DFT results

crystal	symmetry	method	remark	energy of mixing from NiSi and PdSi in the Pmmn structure [meV/atom]
Ni3PdSi4	I4mm	DFT-r2SCAN	doubtful: the cell and its end members may not have kept one structure	40.64